Computed values

| formula | system | method | remark | mean cation Bader charge in cation plane 7 [e] | mean cation Bader charge in cation plane 8 [e] |
|---|---|---|---|---|---|
| (0001)-oriented wurtzite Ga₀.₆₇Sc₀.₃₃N between shorted (111)-oriented copper electrodes | 8 cation layers thick, ordered alloy with zigzag minority-cation chains, fcc Cu strained to match the film, abrupt interfaces, single domain, layers numbered from the interface the polarization points away from | r²SCAN+rVV10 | not checked against measurements | 1.69 | 1.48 |
| ferroelectric Pca2_1 Hf₀.₅Zr₀.₅O₂(001) film sandwiched between N-terminated TiN(111) electrodes under short-circuit conditions | 8 cation planes thick, ordered alloy, rock-salt TiN strained to fit the film, abrupt single-domain model, polarization counted from cubic fluorite, with 1 O added for each outermost cation at its top interface, polarized toward the top interface, planes counted from the interface that the polarization points away from | r²SCAN+rVV10 | not checked against measurements; an electrode reconstructed | 2.66 | 2.64 |
| a shorted capacitor of wurtzite Al0.67Sc0.33N (0001) between Ti-ended TiN(111) electrodes | 8 cation planes thick, ordered alloy with zigzag chains of the rarer cation, rock-salt TiN strained to fit the film, abrupt single-domain model, polarized from bottom to top, with one added H atom in the top electrode, one per 55 Å², neutral cell, planes counted from the interface that the polarization points away from | r²SCAN+rVV10 | not checked against measurements; the electrode is strained by up to 5.6% | 2.22 | 1.74 |
| MFM capacitor at V = 0 (film: Pca21 Hf₀.₅Zr₀.₅O₂ (001), both electrodes: Mo (110)) | 8 cation planes thick, ordered alloy, bcc Mo strained to fit the film, abrupt single-domain model, polarization counted from cubic fluorite, with V in place of all the outermost cations and 1/2 O added for each outermost cation at its top interface, polarized toward the top interface, planes counted from the interface that the polarization points away from | r²SCAN+rVV10 | not checked against measurements | 2.66 | 1.86 |
| MFM capacitor at V = 0 (film: Pca21 ZrO₂ (001), both electrodes: Mo (110)) | 8 cation planes thick, bcc Mo strained to fit the film, abrupt single-domain model, polarization counted from cubic fluorite, with 1/2 O removed and 1/2 N added for each outermost cation at its top interface, polarized away from the top interface, planes counted from the interface that the polarization points away from | r²SCAN+rVV10 | not checked against measurements | 2.67 | 2.25 |
| (0001)-oriented wurtzite Al₀.₆₇Sc₀.₃₃N between shorted (110)-oriented molybdenum electrodes | 8 cation planes thick, ordered alloy with zigzag chains of the rarer cation, bcc Mo strained to fit the film, abrupt single-domain model, with Pt in place of the metal of the electrode's first plane at its top interface, polarized toward the top interface, planes counted from the interface that the polarization points away from | r²SCAN+rVV10 | not checked against measurements; an electrode reconstructed | 2.22 | 2.17 |
| shorted MFM stack of RuAl(110)/o-Hf₀.₅Zr₀.₅O₂(001) (Pca21)/RuAl(110) | 8 cation planes thick, ordered alloy, CsCl-type RuAl strained to fit the film, abrupt single-domain model, polarization counted from cubic fluorite, with 1/2 O removed and 1/2 F added for each outermost cation at its top interface, polarized away from the top interface, planes counted from the interface that the polarization points away from | r²SCAN+rVV10 | not checked against measurements | 2.66 | 2.34 |